the aqueous cleavage of the Si-O bond of Si(OH)2-O in the ring Si(OH)2O(SiH2O)4 (a cluster model of SiO2) by OH⁻, 3 further explicit waters, etchant at 1 mol/L, associative path | ωB97M-V/SMD//B3LYP-D4 (remark: this method missed its lab check; the change with temperature is unreliable) | Δ‡G at 80 °C (greatest increase from the reactants or any preceding local minimum) 63.4 kJ/mol | common logarithm of the transition-state theory (TST) rate per bond per second in 1 molar etchant at 80 °C 3.5
aqueous-phase Si–C bond cleavage by H2O in a Si(OH)F2-CH3 cluster model of low-k organosilicate glass, +3 explicit H2O, pure H2O, associative | ωB97M-V/SMD//B3LYP-D4 (remark: this method missed its lab check; the change with temperature is unreliable) | Δ‡G at 80 °C (greatest increase from the reactants or any preceding local minimum) 174.0 kJ/mol | log10 k (Eyring, per bond, k in s⁻¹, 80 °C, pure water) -12.9 | Δ‡G at 160 °C (greatest increase from the reactants or any preceding local minimum) 187.7 kJ/mol | log10 k (Eyring, per bond, k in s⁻¹, 160 °C, pure water) -9.7